| crystal | space group | system | functional | result |
|---|---|---|---|---|
| Cr1 P1 S4 | C2/m | 2D slab, 2-layer slab | LDA | conduction band minimum below the vacuum level 5.17 eV |
| ordered Hf0.75Ti0.25S2 | P2/m | - | GLLB-SC | calculated VBM–CBM gap 1.06 eV |